Calculated properties

When the band of the skeletal bend at CH bonded to two C and Hf (mixed with the bend of CH bonded to two C and Hf; skeletal bend at Hf bonded to 10 C, Cl and O; the higher in wavenumber of 2 such; 4 modes per cell) at the reacting site before the step O-Hf(C5H5)2Cl* + H2O → O-Hf(C5H5)2(OH)* + HCl (earlier: HfCp2Cl2 binds at O-H and loses Cl as HCl) on α-cristobalite SiO2(101) with 4.9 single silanols per nm² (1.6 nm² cell) is calculated with PBEsol (remark: not checked against measurements; rough, from few k-points), the infrared intensity (per cell, summed over both in-plane directions) is 17 km/mol. When the band of the rock of CH3 bonded to Al (2 modes per cell) at the reacting site after the step O-H* + O-AlMe2* → (O)2AlMe* + CH4 (earlier: AlMe3 monomer binds at O-H and loses Me as CH4) on amorphous InGaZnO4 surface carrying 6.9 × 10¹⁴ OH/cm² (1.2 nm² per periodic cell) is calculated with PBEsol (remark: not checked against measurements; one small patch, and a learned potential made the glass; another conformer than in r2SCAN+rVV10; the product may have lower forms), the infrared intensity (per cell, field normal to the surface) is 8.8 km/mol. We ran r2SCAN+rVV10 on the band of the Si-Cl stretch of Cl bonded to Si (one mode per cell) at the reacting site after the step HfCl4 → HfCl3* + Cl* on bare buckled-dimer Si(100)-p(2×2) surface (1.2 nm² per periodic cell) (remark: not checked against measurements; the product may have lower forms) and found that its infrared intensity (per cell, field normal to the surface) is 17 km/mol. We ran r2SCAN+rVV10 on the band of the rock of CH3 bonded to N (mixed with the antisymmetric N-C stretch of CH3 bonded to N; the 3rd highest in wavenumber of 3 such; 2 modes per cell) at the reacting site after the step SiMe3(NMe2) → SiMe3* + NMe2* on O/Ru(0001) at θ = 1/4 ML, hcp hollow sites, (2×2) (1.0 nm² per periodic cell) (remark: not checked against measurements; the product may have lower forms) and found that its infrared intensity (per cell, field normal to the surface) is 0.2 km/mol. We ran PBEsol on the band of the C-H stretch of CH3 bonded to N (the lower in wavenumber of 2 such; 3 modes per cell) at the reacting site after the step N-H* + Hf(NMe2)4 → N-Hf(NMe2)3* + HNMe2 on β-Si3N4(10-10) with surface densities of 4.5 nm⁻² for NH2 and 4.5 nm⁻² for NH (1.3 nm² per periodic cell) (remark: not checked against measurements; the product may have lower forms; rough, from few k-points) and found that its infrared intensity (per cell, summed over both in-plane directions) is 340 km/mol. We ran rev-vdW-DF2 on the band of the symmetric stretch of H bonded to Mo and Si (mixed with the antisymmetric stretch of H bonded to Mo and Si; 2 modes per cell) at the reacting site before the step Cl* + SiH3* → SiH3Cl (earlier: SiH3Cl dissociates at its bond to Cl) on clean Mo(110) (1.1 nm² per periodic cell) (remark: not checked against measurements) and found that its infrared intensity (per cell, field normal to the surface) is 20 km/mol. When the band of the bend of OH bonded to two Hf (the lower in wavenumber of 2 such; 2 modes per cell) at the reacting site before the step O-H* + Si2Cl6 → O-Si(SiCl3)Cl2* + HCl (SiCl3 = trichlorosilyl) on hydroxylated m-HfO2(-111) with 2.3 terminal and 2.3 bridging OH groups per nm² (1.3 nm² per periodic cell) is calculated with r2SCAN+rVV10 (remark: not checked against measurements), the infrared intensity (per cell, field normal to the surface) is 58 km/mol. When the band of the bend of OH bonded to three Al (the lower in wavenumber of 2 such; one mode per cell) at the reacting site after the step O-SiMe3* + Al2Me6 → O-Al2Me5* + SiMe4 (earlier: SiMe3(NMe2) binds at O-H and loses NMe2 as HNMe2) on hydroxylated α-Al2O3(0001), with 15.3 bridging OH per nm² (1.4 nm² cell) is calculated with PBEsol (remark: not checked against measurements; the product may have lower forms; less sure, as it couples to atoms that were held), the infrared intensity (per cell, field normal to the surface) is 8.6 km/mol. We ran r2SCAN+rVV10 on the band of the wag of PH2 bonded to Si (one mode per cell) at the reacting site after the step PH3(g) → PH2* + H* (at the two atoms of one dimer (bare Si and bare Si)) on clean Si0.25Ge0.75(001)-2×1 (2.5 nm² cell) (remark: not checked against measurements; the product may have lower forms) and found that its infrared intensity (per cell, field normal to the surface) is 1.3 km/mol.